Simulation summary

DFT-r2SCAN gives the (110) orthorhombic LiWSbO6 surface in No. 60 (terminated by LiO over O) a filled surface states above valence top of 0.31 eV, an empty surface states below conduction bottom of 0.15 eV and a tensile surface stress averaged over directions of -1.6 N/m.

DFT-r2SCAN gives a dilute Al dopant in orthorhombic ZrSn2 in No. 70 (remark: it replaces Sn; with a chemical potential of -0.11 eV for the replaced atom) a heat of solution from its element of 0.06 eV.

DFT-r2SCAN predicts that vacancy-assisted diffusion of substitutional Nb on Hf sites in orthorhombic hafnium dioxide in No. 29 (polar orthorhombic, q = -3) (remark: The r2SCAN search in the smaller supercell gave a path whose top lies 0.3 eV above this path's highest saddle in that same cell) has a migration barrier (along [0 0 1]) of 2.63 eV, a top of the highest hop in which the guest moves of 2.63 eV, a upper bound on the migration barrier (within the (0 1 0) plane) of 2.87 eV and a upper bound on the migration barrier (in all three dimensions) of 4.51 eV.

r²SCAN+rVV10 with HSE06 band edges gives F on the Te site in monoclinic Ag2HgSnTe3S in No. 8 (site 2a at 0.64 0 0.19) a transition level above valence band (+1/0) of 0.55 eV and a transition level below conduction band (+1/0) of 0.01 eV.

DFT-HSE06 predicts that a H interstitial in monoclinic Ba2SiSe4 in No. 11 has a transition level above valence band (+1/-1) of 1.67 eV and a transition level below conduction band (+1/-1) of 1.58 eV.

RPA+ on r²SCAN's orbitals predicts that vacancy-assisted diffusion of substitutional Si on Al sites in aluminium nitride (wurtzite, q = -2) (remark: this method missed its lab check) has a migration barrier (within the (0 0 1) plane) of 3.27 eV.

r²SCAN with HSE06 band edges gives Mg on the Si site in high-temperature clinoenstatite (magnesium metasilicate) a unpaired electrons (charge +1) of 1, a unpaired electrons (charge 0) of 0.00, a unpaired electrons (charge -1) of 1 and a unpaired electrons (charge -2) of 0.00.

DFT-HSE06 gives La on Zr's site next to W on Hf's site in HfZrO4 in Pc (an ordered alloy) a binding energy (positive if they attract) (Fermi level at mid-gap) of 0.62 eV and a binding energy (positive if they attract) (between neutral defects) of 3.18 eV.